Calculations on a Ta atom (in C10H29N4Ta; bonded to 4 N, and to O of the surface) of reacted Ta(NtBu)(NMe2)3 (turned into C10H29N4Ta (with H2 from the slab, on O)) on α-cristobalite SiO2(101) with 4.9 single silanols per nm² (coverage 0.61 per nm²) with PBEsol ΔSCF on r2SCAN+rVV10 geometries (remark: its lab check passed, but had no case like this; its calibration, in a metal, may not carry over; other products may be lower; less sure for a transition metal in a compound) yield a Ta 4f7/2 BE (vs. E_vac of the adsorbate-free surface, one-point calibration to experiment) of 30.04 eV.

With r2SCAN ΔSCF on r2SCAN+rVV10 geometries, we obtain for a surface Ta atom (bonded to 5 N, and to O of the adsorbate; 0.6 Å below the adsorbate-free surface's top heavy atom) beside intact adsorbed EtOH on bare cubic TaN(100), distorted (coverage 0.65 per nm²) (remark: its lab check passed, but had no case like this; the thin slab distorts; the surface is metastable, as it has a lower form; the slab is probably too thin, so it may be 0.4 eV off; its calibration, in a metal, may not carry over) a Ta 4f7/2 binding energy (referenced to the Fermi level, calibrated to one measured line) of 23.95 eV.